Calculated properties

| formula | symmetry | case | method | remark | result |
|---|---|---|---|---|---|
| VWS4 | P-6m2 | - | SCAN | doubtful: it includes the strain energy of another functional's geometry | E_f -0.95 eV/atom |
| Al5As6Ga2InSb2 | Pm, #6 | -2% uniaxial strain parallel to [010] | PBEsol | - | theoretical minimum vertical band gap 0.524 eV |
| rhombohedral perovskite potassium niobate | - | - | PBE | doubtful | directionally averaged hole effective mass (harmonic mean) 1.749 m₀ |
| C5Si4Ta | P3m1, #156 | - | GFN1-xTB (tight binding) | - | K_0 184 GPa |